According to RPBE//rev-vdW-DF2, Al(CH3)2Cl on the Al/Sc-terminated (111) facet of Al3Sc after preadsorption of 3.0 Cp rings per nm² (2.03 nm² cell) (remark: the same calculation in rev-vdW-DF2 missed its lab check on clean surfaces; the surface itself rearranges; an adsorbed state may be short-lived; may include a further rebuilding of the surface; the clean surface's cell may differ in width) has a coverage-induced change in adsorption energy from the clean surface (positive if weaker) of 0.96 eV.

At the rev-vdW-DF2 level, Co(acac)3 adsorbed on Co/Si-terminated CoSi(100) precovered with 5.1 Cl per nm² (1.56 nm² cell, acac: acetylacetonate) (remark: this method missed its lab check on clean surfaces; it binds differently on the clean surface) shows a coverage-induced change in adsorption energy from the clean surface (positive if weaker) of 1.47 eV.

According to optB88-vdW//rev-vdW-DF2, TiI4 adsorbed on Al-terminated γ-TiAl(110) precovered with 8.8 CH3 per nm² (1.37 nm² cell) (remark: the same calculation in rev-vdW-DF2 missed its lab check on clean surfaces; the surface itself rearranges; the layer rearranges into a lower form than its reference; the layer has a lower arrangement that the search missed; the search may have missed a lower arrangement of the layer; may include a further rebuilding of the surface; the layer is metastable; it binds differently on the clean surface) has a coverage-induced change in adsorption energy from the clean surface (positive if weaker) of 0.20 eV.

According to r2SCAN+rVV10//rev-vdW-DF2, CH3CHI adsorbed on Ru(0001) precovered with hexafluoroacetylacetonate at 1.3 per nm² (1.59 nm² cell, hfac: hexafluoroacetylacetonate) (remark: the same calculation in rev-vdW-DF2 missed its lab check on clean surfaces; the clean surface's cell may differ in width) has a coverage-induced change in adsorption energy from the clean surface (positive if weaker) of -2.07 eV.